DFT results

orthorhombic InS, (010) surface, slab thickness = 5.3 Å / rSCAN / surface energy per unit area: 0.81 J m-2
PdMg3 [Pm-3m], (111) surface, slab thickness = 12.0 Å / EAM (force field) / surface energy per unit area: 0.57 J m-2
W2GeSi3 [Amm2], (010) surface, 4.6 Å film / PBE (remark: doubtful) / electronic density of states near the Fermi level (within about 0.2 eV): 0.786 states/eV per atom
Ge2Sb2Se2S3 [Cm] / SevenNet-0 (machine-learned potential) / volume per atom: 26.6 Å3/atom
SnMgO2 [Aem2], isolated sheet, 3 layers thick / rVV10 / computed direct band gap: 1.931 eV
GaSe, As substitutional on Se in a sheet, 1 out of 18 / PBEsol (remark: doubtful: the moment doesn't fit the electron count, so bands are partly filled on this k-mesh) / net spin magnetization integrated over the cell: 0.501 Bohr magnetons / highest spin magnetic moment among all atomic sites: 0.072 Bohr magnetons
TiOCl [Pmmn], isolated sheet, 1L / rev-vdW-DF2 (remark: doubtful) / WF: 5.35 eV
InGaSe2 [P4/mmm], (110) surface, 11.5 Å film / vdW-DF-C09 / electronic density of states near the Fermi level (within about 0.2 eV): 0.399 states/eV per atom
TaMo3S8 [P-6m2] / rev-vdW-DF2 / electronic density of states near the Fermi level (within about 0.4 eV): 0.189 states/eV per atom
zincblende AlSb, (110) surface, slab thickness = 6.6 Å / SCAN / computed direct band gap: 0.624 eV [lab value: bulk AlSb (F-43m): smallest direct gap = 2.22 eV (300 K, optical)]
beta-GaS, isolated sheet, 3 layers thick / PBE+D3(BJ) / cleavage energy Ecl: 0.29 J m-2
Li4H4SeSO10 [P1] / PBEsol / crystal density: 2.349 g cm⁻³ / mean distance to the closest neighbouring atom: 1.470 Å / a: 4.854 Å / b: 5.543 Å / lattice parameter c: 8.313 Å / average distance from Se to its 4 nearest neighbors: 1.662 Å
HfZr2TiN4 [Pmm2] / r2SCAN / a: 3.121 Å / b: 5.395 Å / lattice parameter c: 5.398 Å
LiCrRu2 [Fm-3m], (110) surface, 10.3 Å film / PBE (remark: doubtful) / mean distance to the closest neighbouring atom: 2.462 Å / extent of the slab's atomic coordinates along the surface normal: 10.37 Å / min. internuclear distance: 2.336 Å
MnFeAl2Sn2 [P-4m2], (001) surface, slab thickness = 17.9 Å / PBEsol / total magnetic moment per atom: 0.34 μ_B/atom
ZnAl6SiN8 [Pm], neutral Al interstitial, periodic cell with 32 atoms / PBE (remark: doubtful) / net spin magnetization integrated over the cell: 0.191 Bohr magnetons / highest spin magnetic moment among all atomic sites: 0.007 Bohr magnetons
alpha-Li2O, (111) surface, slab thickness = 21.4 Å / HSE06@PBE / computed direct band gap: 4.321 eV
ordered W0.5Mo0.5O3 [P4mm], N substitutional on O (next to 1 W), 16.7% N doping / PBEsol / net spin magnetization integrated over the cell: 1 Bohr magnetons / highest spin magnetic moment among all atomic sites: 0.582 Bohr magnetons
Mg2CdZnCu2O6 [Cm] / PBE / volume per atom: 12.8 Å3/atom
Ti2CN [R-3m], S substitutional on N, 1 out of 7 / SevenNet-l3i5 (machine-learned potential) / substitution energy E_sub: 1.50 eV
ordered Cs0.5K0.5Br [R-3m], (11-20) surface, slab thickness = 5.0 Å / HSE06@PBE / computed direct band gap: 5.167 eV
MnWO4 [P2/c], (001) surface, slab thickness = 7.5 Å / PBEsol / CBM depth below vacuum: 4.55 eV
TaTi3Se8 [P-3m1], neutral Ti vacancy (site 1 of 2), periodic cell with 36 atoms / PBE+D3(BJ) / average outward relaxation of the first-neighbor shell around the defect: -0.089 Å / maximum host-atom displacement: 0.126 Å
Sc2InAlO6 [R3], Si substitutional on Al, 1 out of 4 / r2SCAN (remark: doubtful) / net spin magnetization integrated over the cell: 0.407 Bohr magnetons / highest spin magnetic moment among all atomic sites: 0.013 Bohr magnetons